crystal & space group & system & theory & remark & result \\
\hline
cubic Ir & No. 225 & free-standing (110) nanofilm (thickness 3 nm), 22 ML, T = 300 K, I ∥ [001] & PBEsol on rescaled r²SCAN geometries & not checked against measurements & Sharvin conductance per width G$_{Sh}$/W at a Fermi-level offset of -0.2 eV 47.4 G₀/nm; Sharvin conductance per width G$_{Sh}$/W at a Fermi-level offset of -0.1 eV 49.8 G₀/nm; Sharvin conductance per width G$_{Sh}$/W at a Fermi-level offset of +0.1 eV 52.3 G₀/nm; Sharvin conductance per width G$_{Sh}$/W at a Fermi-level offset of +0.2 eV 53.1 G₀/nm \\
amorphous InGaZnO$_{4}$ (a-InGaZnO$_{4}$) & - & In atom (bonded to 6 O at 2.08 to 2.38 Å), quenched, defect-free, sample ID 2 & HSE06 on r²SCAN geometries & such values missed their lab check, which had only other elements; a learned potential made the glass & QCC C_Q for In-115 196 MHz \\
atomic H adsorbed on Si0.5Ge0.5(100), with OH on each dimer's Si and H on its Ge, on alternate sides of the row & - & adsorbate surface density 0.82 × 10¹⁸ m⁻² & r²SCAN+rVV10 & one random arrangement of the alloy; a bond of the surface opens & length of the shortest adsorbate-to-surface H-Si bond 1.50 Å \\
hydrogenated amorphous silicon carbonitride (SiCN:H) with 39% H (modelled as Si36N22C28H54) & - & reaction Si-H + H2S → Si-SH + H2 of one molecule with one Si-H bond, at one 1.5 Å bond picked as typical, with the attacked Si bonded to 1 H, 1 N and 2 C, and the leaving H to 1 Si & PBE0-D3(BJ) on r²SCAN+rVV10 geometries & the glass is a bond-switching model & calculated HOMO–LUMO gap at Γ of the initial molecule-free cell 5.49 eV; calculated cell bandgap at the Γ point with the molecule adjacent, prior to reaction 5.61 eV; calculated transition-state band gap at Γ 4.87 eV; calculated E$_{g}$(Γ) of the product cell 5.54 eV \\